Formula, Space group, Functional, Colour CIELAB (L*), Colour CIELAB (a*), Colour CIELAB (b*), Colour CIELAB (C*)
TiPt5Si (titanium platinum silicide), P4/mmm, DFT-r2SCAN, 81, 2, -5, 6
Sc2Ni2Pd, P4/mbm, DFT-r2SCAN, 81, 0.00, 7, 7
tantalum disulphide, R-3m, r²SCAN+rVV10, 71, -3, 23, 23
Ca-Pd-Ag-Au compound Ca4PdAgAu2, R-3m, DFT-r2SCAN, 83, -1, 10, 10
CoPTe, Pmn2_1, DFT-r2SCAN, 77, 0.00, 0.00, 0.00
ScIr2Al, Fm-3m, DFT-r2SCAN, 82, -8, 25, 26
Eu-Mg-Cd-Tl compound EuMgCdTl, F-43m, DFT-r2SCAN, 86, 0.00, 11, 11
PtAg5Zn6, Immm, DFT-r2SCAN, 91, 2, 30, 30
CeNiP, P63/mmc, DFT-r2SCAN, 74, -3, 6, 6
Mg-Ag-Sn compound Mg2Ag8Sn, C2/m, DFT-r2SCAN, 88, 3, 2, 4
Ta-Ga-Al compound TaGa2Al, I-4m2, DFT-r2SCAN, 77, 3, -3, 4
Ta-Rh-Pt compound Ta6RhPt, Pm-3, DFT-r2SCAN, 84, 0.00, -4, 4
Ca-Au-Sn compound Ca2AuSn, P4/mmm, DFT-r2SCAN, 80, 7, 13, 14
SrCu2Sb2 (strontium copper antimonide), C2/m, DFT-r2SCAN, 77, -2, 3, 4
Mg2CoB6 (magnesium cobalt boride), Pbam, DFT-r2SCAN, 71, -1, 2, 2
Y5ScP6 (yttrium scandium phosphide), C2/m, DFT-r2SCAN, 67, 1, 1, 1